Computed values

## clean TiN(100) surface, reaction Ru(tmm)(CO)3 → Ru(tmm)(CO)2* + CO* (Ru(tmm)(CO)3 = tricarbonyl(trimethylenemethane)ruthenium) at a full inhibitor layer of diethyl sulfide (bound by Et2S → C2H5S* + C2H5*; 2.2 per nm²), 1.78 nm² periodic slab model
r2SCAN+rVV10 results
remark: an unconfirmed saddle; other bonds change too
d_TS(Ru–C), reacting atoms: 2.36 Å
d_TS(C–Ti), reacting atoms: 2.71 Å

## pristine Ru(0001), reaction Ru(tmm)(CO)3 → Ru(tmm)(CO)2* + CO* (Ru(tmm)(CO)3 = tricarbonyl(trimethylenemethane)ruthenium) at a full inhibitor layer of butyl(dimethylamino)dimethylsilane (bound by SiMe2(nBu)(NMe2) → SiC8H20N* + ½ H2; 1.9 per nm²), less one molecule per cell,, 1.57 nm² periodic slab model
r2SCAN+rVV10 results
shorter reacting Ru–C bond distance at the saddle point: 1.90 Å
max of the two reacting Ru-C distances at the TS: 2.83 Å
reacting Ru–Ru distance in the transition state: 2.70 Å

## pristine Cu(110), reaction Ru(tmm)(CO)3 → Ru(CO)3* + tmm* (Ru(tmm)(CO)3 = tricarbonyl(trimethylenemethane)ruthenium) at a full inhibitor layer of (dimethylamino)trimethylsilane (bound by SiMe3(NMe2) → SiC5H14N* + ½ H2; 1.9 per nm²), 1.08 nm² periodic slab model
r2SCAN+rVV10 results
remark: a surface atom is drawn up, over an unknown barrier; the inhibitors move aside, over an unknown barrier
shortest of the 4 reacting Ru–C distances at the transition state: 2.59 Å
d(Ru–C)_TS, longest of 4 reacting pairs: 4.48 Å
d_TS(Ru–Cu), reacting atoms: 3.11 Å
d_TS(C–Cu), reacting atoms: 3.90 Å

## non-crystalline SiO2 with 4.1 surface OH groups per square nanometer, reaction O-H* + Ru(EtCp)(NC4H4) → O-Ru(EtCp)* + pyrrole (Ru(EtCp)(NC4H4) = (ethylcyclopentadienyl)(pyrrolyl)ruthenium) at a full inhibitor layer of (dimethylamino)trimethylsilane (bound by SiMe3(NMe2) + H* → SiC3H9* + C2H7N; 2.8 per nm²), 1.45 nm² periodic slab model
r2SCAN+rVV10 results
remark: one patch of a glass that a learned potential made; the slab has a lower form
d(Ru–C)_TS, longest of 4 reacting pairs: 2.19 Å

## pristine Pt(111), reaction Ru(tmm)(CO)3 → Ru(tmm)(CO)2* + CO* (Ru(tmm)(CO)3 = tricarbonyl(trimethylenemethane)ruthenium) at a full inhibitor layer of pyridine (bound by pyridine → C5H4N* + ½ H2; 4.2 per nm²), 1.67 nm² periodic slab model
r2SCAN+rVV10 results
remark: an unconfirmed saddle
d_TS(Ru–C), reacting atoms: 3.59 Å
d_TS(C–Pt), reacting atoms: 4.20 Å